Simulation summary

When the reaction [CHO2]* + Hf(NMe2)4 → NMe2* + [CHO2]Hf(NMe2)3 (Hf(NMe2)4 = tetrakis(dimethylamido)hafnium) at a full inhibitor layer of HCOOH (bound by HCOOH + OH* → CHO2* + H2O; 4.1 per nm²), less one molecule per cell, on amorphous SiO2 with 4.1 OH per nm² (1.45 nm² cell) is calculated with HSE06-D3(BJ)//r2SCAN+rVV10 (remark: not checked against measurements; a higher saddle may lie on the way; one patch of a glass that a learned potential made; the slab has a lower form), the apparent barrier (transition state vs. separated reactants) is 0.06 eV and the transition-state energy relative to the adsorbed state is 1.05 eV. When an In atom (bonded to 5 O at 2.09 to 2.19 Å) in amorphous multicomponent oxide with In, Ga and Zn cations in a mole ratio of 3:1:2 (undefected host, quenched structure no. 3) is calculated with HSE06 on r2SCAN geometries (remark: such values missed their lab check, which had only other elements; a learned potential made the glass; the sign means little, as η is near 1), the ¹¹⁵In quadrupole coupling C_Q (eQV_zz/h) is 239 MHz. When the reaction Hf(NMe2)4 → Hf(NMe2)3* + NMe2* (dissociative adsorption) on clean amorphous HfO2 surface (cell area 1.19 nm²) is calculated with r2SCAN+rVV10 (remark: one patch of a glass that a learned potential made; the saddle covers only a later part of the step; the saddle may be that of another motion), the outward dipole change Δμ per cell (TS − initial surface) is 0.85 e Å. When CsCl-type TlMg is calculated with RPBE, the cell length a is 3.747 Å. In experiments on it, a = 3.63 Å (CsCl type). We ran r2SCAN+rVV10 on a substrate-free ZrO2 film 6 cation layers thick, cut parallel to the (110) plane of the tetragonal P42/nmc crystal (Miller indices referred to a 3.6 × 3.6 × 5.2 Å cell, 2 NH3 adsorbed per 26 Å² surface cell on each side) (remark: not checked against measurements; it may have no barrier to the lower form; sensitive to the arrangement of H; only metastable; the k-mesh can miss a band edge) and found that its E_vac − E_CBM(bulk) averaged over both faces is 0.90 eV. When S on W's site in free-standing monolayer 2H-WS2 is calculated with r2SCAN+rVV10 (remark: such values missed their lab check), the (1+/0) thermodynamic transition level above the valence band edge is 0.05 eV, the (1+/0) thermodynamic transition level below the conduction band edge is 1.92 eV, the CTL (+1/0) w.r.t. vacuum is -5.90 eV, the (0/1-) thermodynamic transition level above the valence band edge is 1.47 eV, the (0/1-) thermodynamic transition level below the conduction band edge is 0.50 eV and the CTL (0/-1) w.r.t. vacuum is -4.48 eV. We ran rev-vdW-DF2 on the reaction dmpd* → CH3C(CH2)CHC(CH2)CH2* + H* on Ru(10-15) (dmpd: 2,4-dimethylpentadienyl) (remark: not checked against measurements) and found that its energy change of the surface reaction, each species adsorbed on its own is -0.07 eV. When the reaction TiCpCl2* → TiCpCl* + Cl* on Al-terminated γ-TiAl(110) is calculated with harmonic transition-state theory on r2SCAN+rVV10//rev-vdW-DF2 (remark: the same calculation in rev-vdW-DF2 missed its lab check on barriers; the energy of spin polarization is rev-vdW-DF2's; the slab's lower magnetic state isn't used), the log10(kf/s⁻¹) at 200 °C is 9.4, the log10(kf/s⁻¹) at 300 °C is 10.0, the log10(kf/s⁻¹) at 400 °C is 10.5 and the log10 of the reverse rate coefficient in s⁻¹ per surface site at 300 °C, for unit coverages of the reacting species is 11.1. We ran rev-vdW-DF2 on an isolated N atom adsorbed on the bare Ta termination of θ-TaN(0001) (remark: the same calculation in r2SCAN+rVV10 missed its lab check on barriers; a lower route may have been missed) and found that its activation energy for adatom hopping along the easiest direction is 0.602 eV. When the reaction MoO(EtCp)* → Mo(EtCp)* + O* on Mo(110) is calculated with rev-vdW-DF2, the TS Mo···O distance (bond cleavage) is 2.65 Å, the magnitude of the TS imaginary frequency with the slab atoms held fixed is 73 cm^-1, the Bader charge on the adsorbate in the transition state (net) is -0.93 e and the zero-point vibrational energy correction to the forward reaction barrier is 0.08 eV. We ran B3LYP-D4/C-PCM with no outer waters on the water-solvated [Zn(OH)2(H2O)3] complex (distorted trigonal bipyramidal, singlet) and found that its O–H distance for the bond involving the most positive hydrogen atom is 0.972 Å, its ZPE is 251.2 kJ mol⁻¹ and its number of atoms directly bonded to the zinc atom is 5. When the HF-aided attack of water that breaks the Ge–Ge bond of the Ge cluster model GeH2(GeH3)-GeH3 in the aqueous phase (3 extra explicit H2O, [etchant] = 1 M, direct route, no adduct) is calculated with PBE0-D3(BJ)/SMD//B3LYP-D4 (remark: this method missed its lab check), the complexation free energy at 25 °C (reactant complex minus separated reactants) is 25.7 kJ mol⁻¹, the Gibbs energy of the transition state relative to the separated reactants (Ge-O forms, Ge-Ge breaks and H transfer, 25 °C) is 169.7 kJ/mol and the Gibbs free energy of the product complex relative to the separated reactants at 25 °C is 51.4 kJ mol⁻¹. We ran HSE06 on r2SCAN geometries on a Ga atom (bonded to 4 O at 1.80 to 1.87 Å) (the higher in coupling of 2 such) in amorphous In-Ga-Zn oxide (In:Ga:Zn = 1:3:2) (defect-free, quenched sample 7) (remark: such values missed their lab check; a learned potential made the glass) and found that its ⁷¹Ga quadrupole coupling constant (C_Q) is 17.8 MHz. When the gas-phase reaction WOF4 + H2 → W(O)HF3 + HF is calculated with CCSD(T)//PBE0-D3(BJ) (remark: not checked against measurements), the ΔrH(298 K) is 120.2 kJ mol⁻¹. We ran r2SCAN-D4//ωB97X-D3(BJ) on the gas-phase dissociative ionization e⁻ + MgCpH → MgH + Cp⁺ + 2 e⁻ (remark: not checked against measurements) and found that its minimum energy thermochemically required for the reaction at 0 K is 11.70 eV. We ran ωB97M-V//r2SCAN+rVV10 on CH4/chlorinated rutile-TiO2(110) (Cl_t 2.6 nm⁻², Cl_br 2.6 nm⁻²) (not dissociated, surface concentration 0.87E14 cm-2) (remark: not checked against measurements; depends on the slab's thickness) and found that its binding energy to the surface (negative if bound) is -0.35 eV. When N on O's site in amorphous In-Ga oxide (In:Ga = 2:1) (at an O site originally bonded to Ga at 1.87 Å, Ga at 1.92 Å, In at 2.24 Å) is calculated with HSE06 (relaxed in HSE06) (remark: a learned potential made the glass; not checked against measurements, and a related check on crystals missed; one site in one model; may include the glass's own relaxation), the effective U parameter (correlation energy) is -1.23 eV. When the reaction SiH3* + H* → SiH2* + H2(g) (elimination from an adsorbed fragment; the group's H leaves with the other site's H) at an atom of a step's edge and the lower terrace's nearest (Si-SiH3 and C-H) on stepped 4H-SiC(000-1) surface with bilayer steps, H-terminated except at the reaction site (2.62 nm² supercell) is calculated with rev-vdW-DF2//r2SCAN+rVV10 (remark: not checked against measurements), the ΔE_rxn (separated products) is 0.75 eV, the reaction energy with products still adsorbed is 0.70 eV and the desorption energy of the gaseous product is 0.05 eV. When Cu on Ta's site in amorphous Ru37Ta37N26 (mean over sites) is calculated with r2SCAN meta-GGA (remark: a learned potential made the glass), the Bader charge of Cu is 0.15 e, the V_Bader(Cu) is 12.5 Å3, the Cu magnetic moment is 0.0 μB and the shortest interatomic distance from Cu is 2.18 Å. When SiClI adsorbed on tetragonal MoSi2(110) with mixed Mo/Si termination is calculated with rev-vdW-DF2 (remark: some starts fell apart, so it may be short-lived), the shortest bond between an Si atom of the adsorbate and an Si atom of the surface is 2.35 Å, the shortest Si–Mo bond length between adsorbate and surface is 2.50 Å, the shortest I–Mo bond length between adsorbate and surface is 2.90 Å, the chlorine–silicon bond length in the adsorbate is 2.10 Å and the silicon–iodine bond length in the adsorbate is 2.71 Å. We ran r2SCAN-D4/SMD//B3LYP-D4 with no outer waters on the aqueous conversion of [Zr(C2H4NO2)(OH)3(H2O)] (distorted octahedral, singlet, ligand bound by 1 amine N and 1 carboxyl O) to [Zr(C2H4NO2)(OH)3(H2O)2] (capped octahedral, singlet, ligand bound by 1 amine N and 1 carboxyl O) (balanced by liquid water; ligand, in any protonation state: glycinate) (remark: not checked against measurements) and found that its standard Gibbs energy difference (products − reactants) at 25 °C is 11.1 kJ mol⁻¹. When an O atom (bonded to 4 In; 3.69 Å from the defect) at an O vacancy (charge 0; the missing O was bonded to 2 In and 2 Ga; nearest metals In at 2.1 Å, In at 2.1 Å, Ga at 2.1 Å, Ga at 2.4 Å and In at 3.5 Å) in amorphous multicomponent oxide with In, Ga and Zn cations in a mole ratio of 3:2:1 is calculated with r2SCAN meta-GGA (remark: such values missed their lab check; a learned potential made the glass), the ¹⁷O NMR quadrupolar coupling parameter C_Q is 2.68 MHz and the electric-field-gradient (EFG) asymmetry η is 0.59. When an antiparallel bilayer of PtS2 in AbC AcB stacking (sites lettered from the bottom, anions in capitals) is calculated with r2SCAN+rVV10 (remark: not checked against measurements), the VB maximum position w.r.t. the vacuum above the slab (at 0.25 of the Γ→K segment) is -6.111 eV, the contribution of layer 1 from the bottom to the valence band maximum is 54 %, the contribution of layer 2 from the bottom to the valence band maximum is 46 %, the conduction band edge at a fraction 0.50 of the Γ→M path, referenced to the vacuum level above the slab is -4.756 eV, the fraction of the CBM probability density in layer 1 from the bottom is 42 % and the fraction of the CBM probability density in layer 2 from the bottom is 58 %. When gaseous YMe2 (name: dimethylyttrium) is calculated with binary-encounter-Bethe (BEB) theory on Hartree-Fock orbitals with an ωB97M-V threshold (remark: not checked against measurements; Hartree-Fock's electronic state may differ from DFT's), the 8 eV total electron ionisation (EI) cross-section is 1.05 Å², the 10 eV total electron ionisation (EI) cross-section is 1.82 Å², the 12 eV total electron ionisation (EI) cross-section is 2.91 Å², the 15 eV total electron ionisation (EI) cross-section is 4.49 Å², the 20 eV total electron ionisation (EI) cross-section is 7.15 Å² and the 30 eV total electron ionisation (EI) cross-section is 10.1 Å². We ran r2SCAN+rVV10 on the reaction APTES → C9H22NO3Si* + H* (by N-H scission, opening one of the surface's Si-N bonds; APTES = (3-aminopropyl)triethoxysilane) on amorphous Si3N4 with 4.3×10¹⁴ cm⁻² NH2 and 4.3×10¹⁴ cm⁻² NH (surface cell area 1.16 nm²) (remark: not checked against measurements; its edge-sharing tetrahedra may be unusually reactive; one patch of a glass that a learned potential made; the slab has a lower form) and found that its reaction energy from the separated reactants to the adsorbed products, with the surface annealed is -1.22 eV. We ran optB86b-vdW on a GaSe-like AlS monolayer supported by a monolayer of polar α-phase In2Se3 (2×2 on √3×√3 cells, rotated by 30°, the polar layer strained to fit, the polar layer's dipole away from GaSe-type AlS, which lies on its sixfold side) (remark: not checked against measurements) and found that its valence band edge of GaSe-type AlS relative to the vacuum below the polar layer is -5.217 eV, its conduction band offset (GaSe-type AlS's edge minus the polar layer's) is 1.319 eV and its conduction band edge of GaSe-type AlS relative to the vacuum below the polar layer is -3.281 eV. When a F_C center in cubic C (Fd-3m) (charge -2, spin 1/2, about Cs symmetry, nucleus: F with 1 C at 1.31 Å, part of the defect, 1.97 Å from the atom with the most spin) is calculated with PBEsol on HSE06 geometries (remark: in a test radical the isotropic part was over 25% off the all-electron value), the isotropic part of the fluorine-19 hyperfine coupling is 9.50 MHz and the ¹⁹F dipolar hyperfine coupling T (A∥ = A_iso + 2T) is 98.5 MHz. When cubic Ir (Fm-3m) (constant hydrostatic P = −2 GPa, tension ∥ [100], other σij relaxed, σ and ε referenced to the state under P alone) is calculated with r2SCAN meta-GGA (remark: past the first instability in r2SCAN), the ΔH at tensile strain ε = 27.5% is 871.2 meV/atom and the ΔH at tensile strain ε = 30% is 968.6 meV/atom. When the reaction Zr(NMe2)4 → C8H23N4Zr* + H* (by C-H scission, on the surface's metal atoms; Zr(NMe2)4 = tetrakis(dimethylamido)zirconium) at a full inhibitor layer of acetic acid (bound by AcOH → C2H3O2* + ½ H2; 5.6 per nm²) on pristine TiN(100) (1.78 nm² slab cell, gas phase at 10 Pa) is calculated with transition-state theory on r2SCAN+rVV10 (remark: not checked against measurements; from a constrained structure, not a true saddle; its electronic state is in doubt; the final products' energy is unknown; with estimated vibrations), the log10(r_net / s⁻¹) per site at 150 °C, competing reactions neglected is -36.7, the log10(r_net / s⁻¹) per site at 250 °C, competing reactions neglected is -31.1 and the log10(r_net / s⁻¹) per site at 350 °C, competing reactions neglected is -27.3. When the 32 In atoms in amorphous multicomponent oxide with In, Ga and Zn cations in a mole ratio of 4:2:3 (undefected host, quenched structure no. 2) is calculated with r2SCAN meta-GGA (remark: not checked against measurements; a learned potential made the glass), the σ of the initial-state In 1s CLS over atoms is 0.27 eV, the min. In 1s ΔEB (initial state, vs. mean) is -0.55 eV and the highest In 1s binding energy shift from the atoms' average in the initial-state approximation is 0.64 eV. We ran r2SCAN-D4/SMD//B3LYP-D4 with no outer waters on the aqueous conversion of [MoO3(C6H4O2)]²⁻ (distorted trigonal bipyramidal, singlet, ligand bound by 2 phenolic O) to [MoO3(C6H4O2)(H2O)]²⁻ (octahedral, singlet, ligand bound by 2 phenolic O) (balanced by liquid water; ligand, in any protonation state: catecholate) (remark: not checked against measurements) and found that its standard Gibbs energy difference (products − reactants) at 25 °C is 8.4 kJ mol⁻¹. When a S_N center in wurtzite AlN (P63mc) (most stable configuration of each charge state) is calculated with r2SCAN meta-GGA (remark: not checked against measurements), the lowest principal value of the defect elastic dipole, q = +1, Fermi energy at the valence-band maximum (expansion positive) is 13.3 eV, the middle of the three eigenvalues of the elastic dipole P, charge state q = +1, Fermi level pinned at the VBM, P > 0 for expansion is 13.3 eV and the largest elastic dipole eigenvalue at charge +1, Fermi energy at the valence-band maximum (positive if the lattice expands) is 21.3 eV.